Calculated properties

zirconium titanium nitride ZrTi$_{7}$N$_{8}$ (space group P2/m) by MACE-MPA-0 (machine-learned potential) → formation energy -1.75 eV per atom